Calculated properties

Mg8ZnN6 (11-20) (P63/mcm) by r2SCAN meta-GGA => surface energy 1.30 J/m²
Rb2PbO2 (P-1) by r2SCAN+rVV10 => bulk modulus 24 GPa
Ni14ZnSi (I4/mmm) by r2SCAN meta-GGA => density 8.94 g/cm³, energy above competing phases 25 meV/atom, cohesive energy 4.57 eV/atom, states at Fermi level 1.05 per eV per atom
Be2SnGeP4 (121) (I-4) by r2SCAN+rVV10 => surface energy 1.26 J/m²
Ba2MgH6 (P-3m1) by HSE06 hybrid DFT => computed band gap 3.89 eV
Ba7CaNb4V4O24 (Cm) by r2SCAN+U => formation energy -3.15 eV per atom
Pt8Ga (I4/mmm), interstitial B by r2SCAN meta-GGA => binding energy of one added B atom 0.20 eV, volume that one added B atom takes up 10.1 Å³, change of the cell's net moment with one B atom added 0.00 μB
Na5P3O10 (C2/c) by r2SCAN meta-GGA => density 2.64 g/cm³, energy above competing phases -3 meV/atom, cohesive energy 4.86 eV/atom; vs lab value: Na5P3O10 (phase not stated): density 2.52 g/cm³